Calculations on CoNiSi4 [P4/mmm] (+1% uniaxial strain along [001]) with GGA-PBE (remark: without LO-TO splitting) yield a highest phonon wavenumber at q = 0 (without LO–TO splitting) of 399 cm-1.
With GGA-PBE, we obtain for SnO2 [P42/nmc] (remark: without LO-TO splitting) a highest phonon wavenumber at q = 0 (without LO–TO splitting) of 682 cm-1. In experiments on SnO2 (rutile, P42/mnm), the highest zone-centre phonon is 776 cm⁻¹ (single crystal, B2g, Raman).